Calculated properties

Formula  Case  Functional  Remark  Result
bare Cu(111)  surface Cu atom (bonded to 9 Cu, and to Si of the adsorbate; level with the adsorbate-free surface's top heavy atom; Cu-Cu 2.47 to 2.55 Å, Cu-adsorbate Si 2.74 Å) beside the adsorbed product of the step SiMe3* → SiMe2* + Me* (earlier: SiMe3(NMe2) dissociates at its bond to NMe2), coverage 1.14 per nm²  r2SCAN ΔSCF on r2SCAN+rVV10 geometries  its lab check passed, but had no case like this; the product may have lower forms  copper 2p3/2 electron binding energy below the Fermi level after calibration against a single experimental peak 932.63 eV; copper 2p3/2 core-electron binding energy shift (ΔCEBE) from the same level in the substrate -0.17 eV; ΔBE_initial(Cu 2p3/2) vs. substrate peak -0.33 eV; relaxation contribution to the Cu 2p3/2 chemical shift with respect to the substrate peak 0.16 eV
amorphous oxide of In and Ga in the atomic ratio 3:1  In atom (neighbours O at 2.10, 2.12, 2.13 and 2.20 Å; nearest metal Ga at 3.13 Å; 2.39 Å from the defect) at an O vacancy (charge +1; the missing O was bonded to 2 In and 1 Ga; nearest metals Ga at 2.0 Å, In at 2.3 Å, In at 2.4 Å, Ga at 2.9 Å and In at 3.5 Å)  LAK on r2SCAN geometries  not checked against measurements; a learned potential made the glass; it may ionize in a larger cell; the isotropic part lacks core polarization; this form is never the stable one in HSE06  isotropic hyperfine interaction with the indium-115 nucleus 419 MHz; smallest-magnitude eigenvalue of the In-115 hyperfine matrix 409 MHz; ¹¹⁵In hyperfine interaction along the principal axis of second-strongest coupling 411 MHz; largest-magnitude eigenvalue of the In-115 hyperfine matrix 439 MHz
reaction Al(iPr-amd)(C2H5)2* → Al(iPr-amd)(C2H5)* + C2H5* on Al/Ni-terminated NiAl(110)  iPr-amd: N,N'-diisopropylacetamidinate  harmonic transition-state theory on r2SCAN+rVV10//rev-vdW-DF2  the same calculation in rev-vdW-DF2 missed its lab check on barriers  200 °C forward rate constant, log10(k/s⁻¹) 2.9; 300 °C forward rate constant, log10(k/s⁻¹) 4.4; 400 °C forward rate constant, log10(k/s⁻¹) 5.4; base-10 logarithm of the per-site reverse rate constant in s⁻¹ at 300 °C and unit coverages 1.8; log10 of the reactive sticking probability at 300 °C -6.1
low-density non-crystalline InGaZnO4 (mass density 4.75 g/cm³)  O atom (bonded to 2 In and 1 Zn; 3.32 Å from the defect) at interstitial H (charge -1; as H on metal; nearest metals In at 1.8 Å, Ga at 2.7 Å, Zn at 2.8 Å, Ga at 3.1 Å and In at 3.3 Å)  LAK on r2SCAN geometries  such values missed their lab check; a learned potential made the glass; usually not the lowest form at this charge; the sign means little, as η is near 1  C_Q(¹⁷O) -5.24 MHz